At the HSE level, Mg7H12F2 (No. 10) shows a static relative permittivity of 9.0.
At the r²SCAN level, La3AgSiS7 (P63) shows a static relative permittivity of 15.2.
According to r2SCAN+rVV10, orthorhombic SiP has a static relative permittivity of 9.3.
According to r²SCAN, Ba2BiSbO6 (C2/m) has a static relative permittivity of 30.0.
According to r2SCAN+D4, HgBi2O4 (No. 12) has a static relative permittivity of 31.0.
According to r²SCAN, YCuTe2 (P3m1) has a static relative permittivity of 16.8.
At the r²SCAN level, GaCsO2 (No. 122) shows a static relative permittivity of 11.3.
At the r2SCAN+rVV10 level, Cd2CaP2 (No. 164) shows a static relative permittivity of 19.3.
According to r2SCAN+rVV10, PbTlBr3 (No. 63) has a static relative permittivity of 19.4.
At the r²SCAN level, TaAcO4 (No. 36) shows a static relative permittivity of 68.2.
According to r²SCAN, AcGaO3 (R-3c) has a static relative permittivity of 29.7.
At the r²SCAN level, Re2BaO8 (No. 82) shows a static relative permittivity of 5.7.
At the r2SCAN+rVV10 level, SiOTe (No. 36) shows a static relative permittivity of 7.1.
According to r2SCAN+rVV10, BiRb2Cl3F2 (No. 11) has a static relative permittivity of 11.4.
According to r2SCAN+rVV10, Pd2TeCl2 (No. 15) has a static relative permittivity of 12.0.
At the GGA-PBEsol level, GeSb2O5 (No. 15) shows a static relative permittivity of 23.7.
According to r²SCAN, Rb3NbO8 (No. 121) has a static relative permittivity of 8.1.
According to HSE, AlNaSiO4 (No. 9) has a static relative permittivity of 5.7. In the lab, AlNaSiO4 (nepheline, P63) shows a static permittivity of 6.82 (natural mineral).
At the r²SCAN level, Mg2BaSb2 (No. 164) shows a static relative permittivity of 14.5.
At the r²SCAN level, Na2CaC2O6 (No. 148) shows a static relative permittivity of 6.9.
At the r²SCAN level, LiClO4 (No. 33) shows a static relative permittivity of 6.3.
According to r²SCAN, Li2KPS4 (No. 121) has a static relative permittivity of 7.0.
At the DFT-LDA level, Ti2BiRbO6 (No. 38) shows a static relative permittivity of 27.1.
At the r2SCAN+rVV10 level, PtK2P2 (No. 63) shows a static relative permittivity of 12.2.